cubic Y₄RuGa₁₂ intermetallic [Im-3m, No. 229]
functional: r2SCAN meta-GGA
real part of the dielectric constant at a wavelength of 633 nm: -5.3
imaginary dielectric function ε2(633 nm): 20

orthorhombic SrAg₅Al₇ intermetallic [Imm2, No. 44]
functional: r2SCAN meta-GGA
real part of the dielectric constant at a wavelength of 633 nm: -8.5
imaginary dielectric function ε2(633 nm): 32

cubic MgPtCuGa intermetallic [F-43m, No. 216]
functional: r2SCAN meta-GGA
real part of the dielectric constant at a wavelength of 633 nm: -8.5
imaginary dielectric function ε2(633 nm): 3.8

monoclinic AgAu₇In₂Bi₂ intermetallic [C2/m, No. 12]
functional: r2SCAN meta-GGA
real part of the dielectric constant at a wavelength of 633 nm: -23
imaginary dielectric function ε2(633 nm): 14